Calculated properties

formula	system	method	remark	shortest bond from adsorbate Ni to surface W [Å]	shortest bond from adsorbate C to surface W [Å]	shortest bond from adsorbate H to surface W [Å]	largest change in Ni-C bond length on adsorption [Å]	largest change in C-C bond length on adsorption [Å]	largest change in C-H bond length on adsorption [Å]
NiCp2 adsorbed on bare W(110)	coverage 0.88 per nm², intact	r2SCAN+rVV10	partly dissociated, with a bond stretched by over 18%	2.39	2.19	2.09	1.192	0.103	0.055